monoclinic hafnium(IV) oxide (space group No. 14), Co_{Hf}, charge 0, spin 5/2, about C1 symmetry, nucleus: O with 1 Co at 1.85 Å and 2 Hf at 2.09 to 2.16 Å, 1.85 Å from the atom with the most spin by HSE06 (remark: a lower, rearranged state exists) → net p spin on the atom (in its PAW sphere) 0.262 electrons
monoclinic hafnium zirconate (HfZrO4) (space group No. 7), C_{O}, polar orthorhombic phase, Hf and Zr in alternate (001) planes, charge +3, spin 1/2, on the O site with 2 Hf and 2 Zr at a mean 2.19 Å, about C1 symmetry, nucleus: O with 1 C at 1.38 Å, 2 Zr at 2.16 to 2.48 Å and 1 Hf at 2.29 Å, 1.38 Å from the atom with the most spin by HSE06 → net p spin on the atom (in its PAW sphere) 0.059 electrons
alpha-aluminum(III) oxide (space group No. 167), H_{i}–V_{O}, charge 0, spin 1/2, about C1 symmetry, nucleus: O with 4 Al at 1.85 to 1.96 Å, 1.87 Å from the atom with the most spin by HSE06 (remark: this charge is never the stable one) → net p spin on the atom (in its PAW sphere) 0.015 electrons
β-gallium sesquioxide (space group No. 12), N_{i}, charge 0, spin 1/2, about C1 symmetry, nucleus: O with 3 Ga at 1.83 to 1.95 Å, 2.74 Å from the atom with the most spin by HSE06 → net p spin on the atom (in its PAW sphere) 0.009 electrons
monoclinic indium gallium zinc oxide (InGaZnO4) (space group No. 10), O_{i}–Al_{Zn}, Ga and Zn ordered in rows, charge 0, spin 1/2, about C1 symmetry, nucleus: O with 1 Al at 1.79 Å, 1 Ga at 1.82 Å and 1 O at 2.05 Å, part of the defect and with the most spin by HSE06 (remark: this charge is never the stable one) → net p spin on the atom (in its PAW sphere) 0.453 electrons
β-trisilicon tetranitride, V_{N}–B_{Si}, charge -1, spin 1/2, on the N site with 3 Si at a mean 1.73 Å, about Cs symmetry, nucleus: N with 3 Si at 1.73 to 1.74 Å, 4.49 Å from the atom with the most spin, mean of 2 alike by HSE06 (remark: this charge is never the stable one) → net p spin on the atom (in its PAW sphere) 0.002 electrons
rutile germanium(IV) oxide, N_{O}, charge 0, spin 1/2, about C2v symmetry, nucleus: N with 3 Ge at 1.91 to 1.93 Å, part of the defect and with the most spin by HSE06 → net p spin on the atom (in its PAW sphere) 0.589 electrons
alpha-quartz silicon(IV) oxide, P_{Si}–C_{Si}, charge 0, spin 1/2, about C1 symmetry, nucleus: O with 1 C at 1.37 Å and 1 Si at 1.63 Å, 1.37 Å from the atom with the most spin by HSE06 (remark: this charge is never the stable one) → net p spin on the atom (in its PAW sphere) 0.068 electrons
cubic yttrium sesquioxide, V_{O}, charge +1, spin 1/2, about C1 symmetry, nucleus: O with 4 Y at 2.24 to 2.34 Å, 4.54 Å from the atom with the most spin by HSE06 → net p spin on the atom (in its PAW sphere) 0.009 electrons
tetragonal SrTiO3 (space group I4/mcm), vacancy of O next to a vacancy of Ti, charge -1, spin 1/2, on the O site with 4 Sr and 2 Ti at a mean 2.49 Å, about C1 symmetry, nucleus: O with 2 Ti at 1.89 to 2.05 Å and 2 Sr at 2.73 Å, 5.04 Å from the atom with the most spin by HSE06 (remark: this charge is never the stable one; some of the distortion may be the host's own) → net p spin on the atom (in its PAW sphere) 0.015 electrons
monoclinic zirconium(IV) oxide, Cu_{Zr}, charge +2, spin 3/2, about C1 symmetry, nucleus: O with 3 Zr at 2.19 to 2.27 Å, 6.23 Å from the atom with the most spin by HSE06 (remark: a lower, rearranged state exists; the ground state is unsure) → net p spin on the atom (in its PAW sphere) 0.651 electrons
cubic diamond (carbon), V_{C}–O_{C}, charge -1, spin 3/2, about Cs symmetry, nucleus: O with 2 C at 1.42 Å, part of the defect, 2.05 Å from the atom with the most spin by HSE06 (remark: the ground state is unsure) → net p spin on the atom (in its PAW sphere) 0.093 electrons
orthorhombic disilicon dinitride oxide (Si2N2O) (space group No. 36), Cu_{Si}, charge +1, spin 2, about C1 symmetry, nucleus: N with 2 Si at 1.76 Å and 1 Cu at 1.85 Å, 1.85 Å from the atom with the most spin by HSE06 → net p spin on the atom (in its PAW sphere) 0.561 electrons
HfSiO4 (space group I41/amd), vacancy of O next to a vacancy of Si, charge -3, spin 1/2, about Cs symmetry, nucleus: O with 1 Si at 1.63 Å and 2 Hf at 2.19 Å, 2.19 Å from the atom with the most spin by HSE06 → net p spin on the atom (in its PAW sphere) -0.002 electrons
zincite (zinc monoxide), Co_{Zn}, charge +1, spin 2, about Cs symmetry, nucleus: O with 1 Co at 1.86 Å and 3 Zn at 2.02 to 2.06 Å, 1.86 Å from the atom with the most spin by HSE06 → net p spin on the atom (in its PAW sphere) 0.167 electrons
w-aluminium nitride, N_{i}, charge +1, spin 1, about Cs symmetry, nucleus: N with 4 Al at 1.84 to 1.91 Å, 2.78 Å from the atom with the most spin, mean of 6 alike by HSE06 → net p spin on the atom (in its PAW sphere) 0.020 electrons